Calculated properties

orthorhombic scandium gallium nitride Sc3GaN4 (space group Pmmm, #47); r²SCAN+rVV10; E_form: -1.7 eV atom⁻¹
cubic AgBa2O6I (space group Fm-3m, #225), at 12 gigapascals; PBE; calculated Eg: 0.0 eV
tetragonal Ag2IBr (space group P4/mmm, #123); PBE; average volume per atom: 27 Å³/atom
monoclinic AlBN2 (space group C2/m, #12); rev-vdW-DF2; average volume per atom: 11 Å³/atom
trigonal niobium molybdenum sulfide NbMoS4 (space group P-3m1, #164), ε_biax = -0.8% in the (0001) plane; r²SCAN+rVV10 (remark: doubtful: the average over energy may be far from the value at the Fermi level itself, and can even change the other way); N(E) within ~0.4 eV of EF: 0.336 states/eV per atom
orthorhombic titanium monosilicide (space group Cmmm, #65), under biaxial strain of -4.5% in the (001) plane, other dimensions fixed; PBEsol; mean nearest-neighbor separation: 2.566 angstrom; minimum first-shell coordination distance d_min of Ti: 2.566 angstrom; longest Ti bond length in the first coordination shell: 2.729 angstrom
monoclinic Sn3GeO4 (space group Cm, #8); r²SCAN+rVV10; lattice parameter a: 5.018 angstrom; lattice parameter b: 4.547 angstrom; cell parameter along the c axis: 11.80 angstrom; mass density: 6.077 g/cm^3; mean nearest-neighbor separation: 2.059 angstrom; conventional unit cell angle β: 91.12 deg
zinc-blende cadmium oxide, ε_biax = +1.5% in the (001) plane; PBEsol; softest optical mode frequency at q = 0 (negative if unstable): 319.2 1/cm
rhombohedral MoNbCN (space group R3m, #160), ε_biax = -1% in the (0001) plane; PBE; average volume per atom: 11 Å³/atom
rhombohedral cobalt aluminum oxide CoAlO3 (space group R-3, #148); PBE; mass density: 5.049 g/cm^3; mean nearest-neighbor separation: 1.881 angstrom; lattice parameter a: 4.838 angstrom; cell parameter along the c axis: 13.04 angstrom; average Co-site bond length (5 nearest neighbors): 1.930 angstrom
Ta2NbC3 (space group Immm), -3.6% uniaxial strain along [100]; PBEsol; N(E) within ~0.2 eV of EF: 0.311 states/eV per atom; strain energy: 24.03 meV/atom; stress along the uniaxial loading direction (positive for tension): -19.50 GPa
cubic CuMg intermetallic (space group Pm-3m, #221); PBEsol; average volume per atom: 15 Å³/atom